DFT results

- EuTmCuTe3 (space group Cmcm): GGA-PBE mean atomic volume 28.8 Å³ per atom
- CsAtF6 (space group R-3, #148): r²SCAN+rVV10 mean atomic volume 18.2 Å³ per atom